| formula | symmetry | case | method | E_vac − E_F [eV] |
|---|---|---|---|---|
| Ni2B | I4/mcm | (101) surface, no spin | r²SCAN | 4.9 |
| PdGaO2 | No. 166 | (01-12) surface | r²SCAN | 5.1 |
| Mg2ScS3 | No. 164 | (10-12) surface | r2SCAN+rVV10 | 2.5 |
| Lu3GeS2 | No. 15 | (10-1) surface | r²SCAN | 3.2 |
| scandium digermanide | No. 63 | (130) surface | r²SCAN | 4.2 |
| Lu5Zr3Co16 | No. 115 | (110) surface | r²SCAN | 3.5 |
| DyNiSb2 | P4/nmm | (101) surface, no spin | r²SCAN | 4.5 |
| Ti3TlN | Pm-3m | (110) surface | LDA | 4.0 |
| LiCd3 | No. 221 | (221) surface | LDA | 4.2 |
| La4Ir2Sn3Ge2 | No. 12 | (100) surface | r²SCAN | 3.5 |
| RbAuZn | No. 164 | (0001) surface | LDA | 1.7 |
| HfPo | No. 129 | (001) surface | r2SCAN+D4 | 3.2 |